Simulation summary

r2SCAN predicts that LaMgZn2Al (space group I-4m2, tetragonal) has a theoretical band gap of 0.00 eV.
r2SCAN predicts that Ti9SnO20 (space group C2/m) has a bulk modulus divided by modulus of rigidity of 1.98, a longitudinal acoustic velocity of 8.62 km/s, a transverse wave speed c_T of 4.74 km/s, an average elastic wave velocity v_m of 5.28 km/s, a characteristic Debye temperature Θ of 716 K and a lower limit of lattice thermal conductivity of 2.1 W/m·K.
r2SCAN predicts that BaCoAgP (space group P4/nmm) has a d ln M/d ln V of 1.63 and a B of 56.3 GPa.
r2SCAN predicts that LaNiAg (space group Cmcm) has a lanthanum 5d density of states at the Fermi energy per eV per lanthanum atom of 0.96, a lanthanum 4f density of states at the Fermi energy per eV per lanthanum atom of 0.090, a nickel 3d density of states at the Fermi energy per eV per nickel atom of 0.51 and a silver 4d density of states at the Fermi energy per eV per silver atom of 0.034.
r2SCAN+U gives Sr3Co2TiO9 (space group C2, monoclinic) a G-modulus of 82.9 GPa, a Young's modulus E of 206 GPa, a ν of 0.24, a ρ of 5.46 g/cm³, a B of 134 GPa and an elastic anisotropy (universal index) of 0.15.
r2SCAN gives BaZn9Al4 (space group I4/mcm, tetragonal) a (ρλ)_max (worst transport axis) of 21.2 ×10⁻¹⁶ Ω m².
r2SCAN predicts that TaNb2W2Mo4 (space group C2/m) has an ε_2^inter(3 eV) of 21 and an ε_2^inter(5 eV) of 22.
r2SCAN predicts that Ba2Ag2TeSF2 (space group P4mm, tetragonal) has an electron effective mass in the ab plane of 0.36 m_e and a m_e*[001] of 0.45 m_e.
r2SCAN+U+rVV10 predicts that KTlMoCl6 (space group P-31c) has a mean Bader charge on potassium atoms of 0.87 e, a mean Bader charge on thallium atoms of 0.79 e, a mean Bader charge on molybdenum atoms of 2.02 e and a mean Bader charge on chlorine atoms of -0.61 e.
r2SCAN+rVV10 gives MgZrBi2 (space group P4/mmm, tetragonal) a K_0 of 69 GPa.
r2SCAN predicts that Lu2W3O12 (space group C2/c) has a n(O 2p) per atom summed over filled states of 4.8 and a barycentre of the filled part of the O 2p band referenced to the valence band edge E_v of -2.26 eV.
r2SCAN gives Fe4Pd15Bi (space group P4/mmm, tetragonal) an average QTAIM atomic volume of Fe of 10.9 Å³, an average QTAIM atomic volume of Pd of 15.8 Å³ and an average QTAIM atomic volume of Bi of 18.2 Å³.
Measurements on ZrO2 (cubic, Fm-3m) find a refractive index of 2.17. Measurements on ZrO2 (phase not stated) find a refractive index of 2.13. r2SCAN shifted to the HSE06 gap predicts that rutile-type zirconium dioxide has an ordinary index n_o at 589 nm (E ⊥ c) of 2.07 and a refractive index along the c axis at 589 nm of 2.18.
r2SCAN+U gives Cu6MgOF11 (space group P1, triclinic) a principal EFG component V_zz at the Mg site of -0.86 ×10²¹ V/m², an asymmetry parameter of the electric field gradient at Mg of 0.86, an absolute value of the nuclear quadrupole coupling constant of magnesium of 4.15 MHz, a highest zero-field quadrupole resonance frequency of the Mg nuclei of 1.12 MHz, a principal EFG component V_zz at the O site of -7.22 ×10²¹ V/m² and an asymmetry parameter of the electric field gradient at O of 0.14.
r2SCAN predicts that Cs2KRhF6 (space group Fm-3m, cubic) has a shortest Rh–F bond length of 1.99 Å, a shortest K–F bond length of 2.54 Å and a shortest Cs–F bond length of 3.22 Å.
r2SCAN gives AgAuSb (space group F-43m, cubic) a DOS at the Fermi level of 0.33 per eV per atom.
r2SCAN shifted to the HSE06 gap predicts that K3AcU2O9 (space group P-3m1, trigonal) has a threshold energy for direct absorption of 1 per micrometer of 4.43 eV, a theoretical absorption onset energy minus bandgap of 0.71 eV, a threshold energy for direct absorption of 10 per micrometer of 4.70 eV, a direct-transition absorption coefficient α(589 nm) of 0.00 per μm and an ideal solar cell efficiency for a 0.5 μm thick absorber with direct absorption only of 0.0 %.
r2SCAN+rVV10 gives TiSeS (space group R3m, rhombohedral) a reflectance (λ = 450 nm) of 26 %, a reflectance (λ = 550 nm) of 34 %, a reflectance (λ = 633 nm) of 50 % and a reflectance (λ = 650 nm) of 52 %.
r2SCAN gives SrLaAu2 (space group P4/mmm) a real dielectric function ε_1(633 nm) of -8.0 and an imaginary permittivity ε″ at 633 nm of 11.
r2SCAN predicts that RbLiSO4 (space group P21/c) has a stiffness coefficient c11 of 62.0 GPa, a stiffness coefficient c12 of 25.0 GPa, a stiffness coefficient c13 of 24.6 GPa, a stiffness coefficient c22 of 46.2 GPa, a stiffness coefficient c23 of 24.1 GPa and a stiffness coefficient c33 of 57.2 GPa.
r2SCAN gives YCuGe3 (space group P2/m, monoclinic) an ε_2^inter(0.5 eV) of 68, an ε_2^inter(0.75 eV) of 47, an ε_2^inter(1 eV) of 38, an ε_2^inter(1.25 eV) of 33, an ε_2^inter(1.5 eV) of 33 and an ε_2^inter(2 eV) of 25.
r2SCAN+rVV10 gives Ca2PbSnCl8 (space group P2/m, monoclinic) a m*_h (11° off [101]) of 0.80 m_e, a m*_h (13° off [10−1]) of 3.4 m_e and a hole effective mass along the b axis of 13 m_e.
r2SCAN predicts that LaNiSn3 (space group Pmn2_1, orthorhombic) has a DOS at the Fermi level of 0.29 per eV per atom.
r2SCAN gives YCuSnSeS2 (space group Cmcm) an average QTAIM atomic volume of Y of 14.5 Å³, an average QTAIM atomic volume of Cu of 13.3 Å³, an average QTAIM atomic volume of Sn of 22.8 Å³, an average QTAIM atomic volume of Se of 28.9 Å³ and an average QTAIM atomic volume of S of 27.6 Å³.